Calculated properties

BEEF-vdW predicts that Ni2SnY2 [Immm] has a net spin moment of 0.00 μ_B/atom.

r²SCAN+rVV10 gives perrhenyl fluoride [Cmc21] a crystallographic density Dx of 5.93 g/cc and a cohesive energy Ec of 5.32 eV atom⁻¹.